Calculated properties

oxidative addition MoBr4(g) + CH3CH2I(g) → Mo(C2H5)Br4I(g)
functional: PBE0-D3(BJ)//ωB97X-D3(BJ)
remark: the same calculation in ωB97M-V missed its lab check on transition metals' reaction enthalpies
ΔH_rxn at 298 K: 114.3 kJ mol⁻¹

decomposition of adsorbed Ru(CO)5 to adsorbed Ru(CO)4 and adsorbed CO on Ru(0001) with 10.1 preadsorbed O atoms per nm², supercell area of 1.59 nm²
functional: RPBE//rev-vdW-DF2
remark: an adsorbed state may be short-lived
activation energy from the adsorbed reactant: 0.09 eV